Computed values

SevenNet-0 (machine-learned potential) predicts that ordered Cd₀.₂₅Hg₀.₇₅Se [Pm3̄m, cubic] (remark: doubtful: the cell and its end members may not have kept one structure) has an alloy formation enthalpy from the Fm3̄m parent compounds CdSe and HgSe of 6.002 meV/atom.